Computed values

formula	symmetry	case	method	remark	result
trigonal CaMg$_2$Sb$_2$	P$\bar{3}$m1	+1.5% [11$\bar{2}$0] uniaxial strain	PBEsol	without LO-TO splitting	ω$_{max}$(Γ) 243 cm-1
monoclinic Ge$_5$Si$_3$	Cm	-2% (010) biaxial strain	r²SCAN	-	min. optical phonon freq. at Γ (imag. as negative) 72.30 cm-1
CaAuZn2Pb	I4mm	-	PBEsol	-	formation energy per atom -0.32 eV atom⁻¹
cubic Ba$_2$AuP	Fm$\bar{3}$m	+1.5% biaxial strain parallel to (111), zero out-of-plane strain	r²SCAN	-	min. optical phonon freq. at Γ (imag. as negative) 57.91 cm-1; mean high-frequency relative permittivity 14.38; directionally averaged long-wavelength refractive index 3.793
tetragonal SrAg$_2$S$_2$	I4/mmm	-	PET-OMAD-S+D3(BJ) (machine-learned potential)	-	min. optical phonon freq. at Γ (imag. as negative) 51.97 cm-1
monoclinic InAlBP$_3$	Cm	-	r²SCAN	doubtful: the result may have an error that comes from the set-up or the analysis	average distance from the P site to its first coordination shell 2.191 Å
hexagonal Ba$_2$PdCuP$_2$	P$\bar{6}$m2	-	HISS	-	near-Fermi-level density of states (DOS, window half-width ≈ 0.2 eV) 0.194 states/eV per atom
orthorhombic TaRuNiCu	Pmmm	-2.4% (001) biaxial strain	MS0	-	mean atomic volume 12.6 A^3/atom
tetragonal Cd$_4$HgS$_4$Te	I$\bar{4}$m2	-	r2SCAN+D3(BJ)-ATM	-	mean atomic volume 27.0 A^3/atom
rhombohedral Ba$_2$In$_3$Ge	R$\bar{3}$m	-	PBEsol	-	B$_0$ 42 GPa
Ti3Sn	Cmcm	-	vdW-DF2	-	calculated energy band gap 0.00 eV
LaFeF6	Fm-3m	+1.6% biaxial strain in the (110) plane	PBEsol	-	calculated energy band gap 1.45 eV
tetragonal CaAgGa$_3$	I$\bar{4}$m2	-	PET-OMat-S (machine-learned potential)	-	formation energy per atom -0.35 eV atom⁻¹
monoclinic MgAs$_2$	P2$_1$/m	-	PBEsol	-	near-Fermi-level density of states (DOS, window half-width ≈ 0.2 eV) 0.204 states/eV per atom
half-Heusler NbIrGe	-	-	rSCAN	-	calculated E$_g$ (direct) 1.452 eV
rhombohedral V$_3$Mo$_3$Sn$_2$	R32	-	r²SCAN	-	formation energy per atom -0.11 eV atom⁻¹